{"formula": "ScAl3Se6", "sg": "P-31c", "xc": "r2SCAN, at 300 K with vibrations", "equilibrium volume at 300 K (r2SCAN + phonons) [Å3/atom]": 33.51}
{"formula": "Be5 Mg7 O24 Si6", "sg": "P1", "xc": "r2SCAN, at 300 K with vibrations", "equilibrium volume at 300 K (r2SCAN + phonons) [Å3/atom]": 10.83}